First-principles data

bare Ru(0001), reaction FC6H4NH2 → C6H5FN* + H* (by C-H scission), 1.01 nm² cell, gas at 10 Pa | transition-state theory on optB88-vdW//r2SCAN+rVV10 (remark: r2SCAN+rVV10 missed its lab check on sticking probabilities) | kB T² d ln k/dT for the reaction from the adsorbed state at 250 °C: 0.81 eV | log10[k(250 °C)/s⁻¹] for the adsorbed precursor state reacting: 5.4 | log kb (base 10, backward reaction, s⁻¹) at 250 °C: 7.8 | base-10 logarithm of the reactive sticking coefficient, 250 °C: 0.0
clean (100)-oriented TiN surface, reaction ZrCl4 → ZrCl3* + Cl*, 1.16 nm² cell, gas at 10 Pa | transition-state theory on optB88-vdW//r2SCAN+rVV10 (remark: r2SCAN+rVV10 missed its lab check on sticking probabilities) | kB T² d ln k/dT for the reaction from the adsorbed state at 250 °C: 1.39 eV | log10[k(250 °C)/s⁻¹] for the adsorbed precursor state reacting: -0.1 | log kb (base 10, backward reaction, s⁻¹) at 250 °C: 11.5 | log₁₀ of the forward reaction rate per surface site (s⁻¹) at 250 °C, back reaction ignored: -0.1
amorphous SiO2 with 4.1 OH per nm², carrying the product of O-H* + RuCp2 → O-Ru(C5H5)* + CpH, reaction Ru(C5H5)* + H2 → RuH* + CpH, 1.45 nm² cell, gas at 10 Pa | transition-state theory on ωB97M-V//r2SCAN+rVV10 (remark: not checked against measurements; a lower path may exist; a structure isn't fully relaxed; one patch of a glass that a learned potential made; the precursor's own reaction is doubtful; the slab has a lower form) | kB T² d ln k/dT for the reaction from the adsorbed state at 250 °C: 1.56 eV | log10[k(250 °C)/s⁻¹] for the adsorbed precursor state reacting: -2.6 | log kb (base 10, backward reaction, s⁻¹) at 250 °C: 5.3 | log₁₀ of the forward reaction rate per surface site (s⁻¹) at 250 °C, back reaction ignored: -9.8
amorphous Si2N2O with 1.7 NH2, 3.4 OH and 3.4 NH per nm², reaction Mo(CO)6 → Mo(CO)5* + CO, 1.18 nm² cell, gas at 10 Pa | transition-state theory on rev-vdW-DF2//r2SCAN+rVV10 (remark: this method missed its lab check on sticking probabilities; its edge-sharing tetrahedra may be unusually reactive; one patch of a glass that a learned potential made; the slab has a lower form) | kB T² d ln k/dT for the reaction from the adsorbed state at 250 °C: 1.18 eV | log10[k(250 °C)/s⁻¹] for the adsorbed precursor state reacting: 1.8 | log kb (base 10, backward reaction, s⁻¹) at 250 °C: 9.1 | base-10 logarithm of the reactive sticking coefficient, 250 °C: -11.5
W(110) (clean surface), reaction [C5H7O2]* + Mo(C6H6)2 → [C5H7O2]Mo(C6H6)* + C6H6 at a full inhibitor layer of acetylacetone (enol) (bound by Hacac → C5H7O2* + ½ H2; 2.7 per nm²), 1.48 nm² cell, gas at 10 Pa | transition-state theory on optB88-vdW//r2SCAN+rVV10 (remark: not checked against measurements; from a constrained structure, not a true saddle; with estimated vibrations) | kB T² d ln k/dT for the reaction from the adsorbed state at 250 °C: 1.88 eV | log10[k(250 °C)/s⁻¹] for the adsorbed precursor state reacting: -7.1
amorphous Si₃N₄ film surface with NH₂ and NH site densities of 4.3 and 4.3 nm⁻², respectively, reaction N-H* + Hf(NMe2)4 → N-Hf(NMe2)3* + HNMe2 (Hf(NMe2)4 = tetrakis(dimethylamido)hafnium) at a full inhibitor layer of acetylacetone (enol) (bound by Hacac + NH2* → C5H7O2* + NH3; 3.4 per nm²), less one molecule per cell,, 1.16 nm² cell, gas at 10 Pa | transition-state theory on HSE06-D3(BJ)//r2SCAN+rVV10 (remark: not checked against measurements; its edge-sharing tetrahedra may be unusually reactive; one patch of a glass that a learned potential made; the slab has a lower form; with estimated vibrations) | kB T² d ln k/dT for the reaction from the adsorbed state at 250 °C: 2.27 eV | log10[k(250 °C)/s⁻¹] for the adsorbed precursor state reacting: -8.8 | log kb (base 10, backward reaction, s⁻¹) at 250 °C: 9.4 | base-10 logarithm of the reactive sticking coefficient, 250 °C: -24.0
Cu(111) (clean surface), reaction Ru(tmm)(CO)3 → Ru(tmm)(CO)2* + CO* (Ru(tmm)(CO)3 = tricarbonyl(trimethylenemethane)ruthenium) at a full inhibitor layer of trichloro(propyl)silane (bound by Si(nPr)Cl3 → SiC3H7Cl2* + Cl*; 2.0 per nm²), less one molecule per cell,, 1.48 nm² cell, gas at 10 Pa | transition-state theory on optB88-vdW//r2SCAN+rVV10 (remark: not checked against measurements; a higher saddle may lie on the way; the inhibitors move aside, over an unknown barrier; with estimated vibrations) | kB T² d ln k/dT for the reaction from the adsorbed state at 250 °C: 0.49 eV | log10[k(250 °C)/s⁻¹] for the adsorbed precursor state reacting: 8.4 | log kb (base 10, backward reaction, s⁻¹) at 250 °C: 5.0 | log₁₀ of the forward reaction rate per surface site (s⁻¹) at 250 °C, back reaction ignored: 1.5
Cu₂O(100) with 5.6 bridging OH/nm² (model of native copper oxide), reaction [C4H9O3P]H* + Hf(NMe2)4 → [C4H9O3P]Hf(NMe2)3* + HNMe2 (Hf(NMe2)4 = tetrakis(dimethylamido)hafnium) at a full inhibitor layer of butylphosphonic acid (bound by BuPO3H2 + OH* → PC4H10O3* + H2O; 5.6 per nm²), 1.43 nm² cell, gas at 10 Pa | transition-state theory on HSE06-D3(BJ)//r2SCAN+rVV10 (remark: not checked against measurements; from a constrained structure, not a true saddle; with estimated vibrations) | kB T² d ln k/dT for the reaction from the adsorbed state at 250 °C: 5.78 eV | log10[k(250 °C)/s⁻¹] for the adsorbed precursor state reacting: -45.8 | base-10 logarithm of the reactive sticking coefficient, 250 °C: -60.6
non-crystalline HfO₂ with 6.7 surface OH groups per square nanometer, reaction [C6H13S]* + HfCp(NMe2)3 → NMe2* + [C6H13S]Hf(C5H5)(NMe2)2 (HfCp(NMe2)3 = (cyclopentadienyl)tris(dimethylamido)hafnium) at a full inhibitor layer of hexanethiol (bound by HexSH + OH* → C6H13S* + H2O; 4.2 per nm²), 1.19 nm² cell, gas at 10 Pa | transition-state theory on HSE06-D3(BJ)//r2SCAN+rVV10 (remark: not checked against measurements; a higher saddle may lie on the way; from a constrained structure, not a true saddle; one patch of a glass that a learned potential made; with estimated vibrations) | kB T² d ln k/dT for the reaction from the adsorbed state at 250 °C: 2.89 eV | log10[k(250 °C)/s⁻¹] for the adsorbed precursor state reacting: -19.8 | base-10 logarithm of the reactive sticking coefficient, 250 °C: -33.1
non-crystalline Al₂O₃ with 7.2 surface OH groups per square nanometer, reaction O-H* + Ru(EtCp)(dmpd) → O-Ru(EtCp)* + Hdmpd (Ru(EtCp)(dmpd) = (2,4-dimethylpentadienyl)(ethylcyclopentadienyl)ruthenium), 1.11 nm² cell, gas at 10 Pa | transition-state theory on r2SCAN+rVV10 (remark: this method missed its lab check on sticking probabilities; crowded by its periodic images; one patch of a glass that a learned potential made; the slab has a lower form) | kB T² d ln k/dT for the reaction from the adsorbed state at 250 °C: 1.26 eV | lg(A/s⁻¹) for the forward reaction of the adsorbed reactant, T = 250 °C: 11.7 | log10[k(250 °C)/s⁻¹] for the adsorbed precursor state reacting: -0.5 | log kb (base 10, backward reaction, s⁻¹) at 250 °C: 9.2 | base-10 logarithm of the reactive sticking coefficient, 250 °C: -7.9
non-crystalline Ta₂O₅ with 4.7 surface OH groups per square nanometer, reaction O-H* + MoOCl4 → O-MoOCl3* + HCl, 1.27 nm² cell, gas at 10 Pa | transition-state theory on rev-vdW-DF2//r2SCAN+rVV10 (remark: this method missed its lab check on sticking probabilities; a lower path may exist; a proton moves first, over the path's highest saddle; includes a surface proton's move; one patch of a glass that a learned potential made; other bonds change too; the slab has a lower form) | kB T² d ln k/dT for the reaction from the adsorbed state at 250 °C: 0.19 eV | log10[k(250 °C)/s⁻¹] for the adsorbed precursor state reacting: 10.8
hydroxylated m-ZrO₂(1̄11) with 4.5 bridging OH/nm², reaction Ru(tmm)(CO)3 → Ru(tmm)(CO)2* + CO (Ru(tmm)(CO)3 = tricarbonyl(trimethylenemethane)ruthenium) at a full inhibitor layer of butanal (bound by butanal + H* → C4H9O*; 3.0 per nm²), less one molecule per cell,, 1.33 nm² cell, gas at 10 Pa | transition-state theory on r2SCAN+rVV10 (remark: not checked against measurements; with estimated vibrations) | kB T² d ln k/dT for the reaction from the adsorbed state at 250 °C: 1.90 eV | lg(A/s⁻¹) for the forward reaction of the adsorbed reactant, T = 250 °C: 13.1 | log10[k(250 °C)/s⁻¹] for the adsorbed precursor state reacting: -5.2 | log kb (base 10, backward reaction, s⁻¹) at 250 °C: 10.8 | base-10 logarithm of the reactive sticking coefficient, 250 °C: -14.6
H-passivated 4H-SiC(0001) with one H atom per top-layer Si, reaction Si-H* + RuCp2 → Si-Ru(C5H5)* + CpH (RuCp2 = bis(cyclopentadienyl)ruthenium), 0.98 nm² cell, gas at 10 Pa | transition-state theory on HSE06-D3(BJ)//r2SCAN+rVV10 (remark: r2SCAN+rVV10 missed its lab check on sticking probabilities; a higher saddle may lie on the way; on the hexagonally stacked one of this polytype's two terraces) | kB T² d ln k/dT for the reaction from the adsorbed state at 250 °C: 3.14 eV | log10[k(250 °C)/s⁻¹] for the adsorbed precursor state reacting: -17.3 | log kb (base 10, backward reaction, s⁻¹) at 250 °C: 8.2 | base-10 logarithm of the reactive sticking coefficient, 250 °C: -29.2
AlN(0001) slab in which three of every four top aluminum atoms carry NH₂ and the fourth carries NH₃, reaction N-H* + MoOCl4 → N-MoOCl3* + HCl, 1.00 nm² cell, gas at 10 Pa | transition-state theory on r2SCAN+rVV10 (remark: this method missed its lab check on sticking probabilities; an electron probably moves on adsorption; other bonds change too; the adsorbed molecule is an ion; the polar slab has an unscreened field) | kB T² d ln k/dT for the reaction from the adsorbed state at 250 °C: 0.66 eV | lg(A/s⁻¹) for the forward reaction of the adsorbed reactant, T = 250 °C: 11.6 | log10[k(250 °C)/s⁻¹] for the adsorbed precursor state reacting: 5.2
non-crystalline TiO₂ with 4.1 surface OH groups per square nanometer, reaction Ru(tmm)(CO)3 → Ru(tmm)(CO)2* + CO (Ru(tmm)(CO)3 = tricarbonyl(trimethylenemethane)ruthenium) at a full inhibitor layer of pyridine (bound by pyridine + H* → C5H6N*; 1.4 per nm²), 1.46 nm² cell, gas at 10 Pa | transition-state theory on r2SCAN+rVV10 (remark: not checked against measurements; an unconfirmed saddle; one patch of a glass that a learned potential made; the reference layer relaxed to a lower form; with estimated vibrations) | kB T² d ln k/dT for the reaction from the adsorbed state at 250 °C: 1.71 eV | lg(A/s⁻¹) for the forward reaction of the adsorbed reactant, T = 250 °C: 12.7 | log10[k(250 °C)/s⁻¹] for the adsorbed precursor state reacting: -3.8 | log kb (base 10, backward reaction, s⁻¹) at 250 °C: 6.9 | base-10 logarithm of the reactive sticking coefficient, 250 °C: -15.2
bare Mo(110), reaction MoO2(acac)2 → C10H13MoO6* + H* (by C-H scission; MoO2(acac)2 = bis(acetylacetonato)dioxomolybdenum) at a full inhibitor layer of aniline (bound by aniline → C6H6N* + ½ H2; 2.6 per nm²), less one molecule per cell,, 1.54 nm² cell, gas at 10 Pa | transition-state theory on r2SCAN+rVV10 (remark: not checked against measurements; with estimated vibrations) | kB T² d ln k/dT for the reaction from the adsorbed state at 250 °C: 1.01 eV | lg(A/s⁻¹) for the forward reaction of the adsorbed reactant, T = 250 °C: 13.1 | log10[k(250 °C)/s⁻¹] for the adsorbed precursor state reacting: 3.3 | log kb (base 10, backward reaction, s⁻¹) at 250 °C: 3.7 | base-10 logarithm of the reactive sticking coefficient, 250 °C: 0.0
Pt(111) (clean surface), reaction HfCl4 → HfCl3* + Cl* at a full inhibitor layer of (dimethylamino)trimethylsilane (bound by SiMe3(NMe2) → SiC5H14N* + ½ H2; 1.8 per nm²), 1.67 nm² cell, gas at 10 Pa | transition-state theory on r2SCAN+rVV10 (remark: not checked against measurements; from a constrained structure, not a true saddle; the inhibitors move aside, over an unknown barrier; the top may be a constrained point on the way into the layer; with estimated vibrations) | kB T² d ln k/dT for the reaction from the adsorbed state at 250 °C: 0.41 eV | lg(A/s⁻¹) for the forward reaction of the adsorbed reactant, T = 250 °C: 12.1 | log10[k(250 °C)/s⁻¹] for the adsorbed precursor state reacting: 8.1 | log kb (base 10, backward reaction, s⁻¹) at 250 °C: -0.1 | log₁₀ of the forward reaction rate per surface site (s⁻¹) at 250 °C, back reaction ignored: -0.5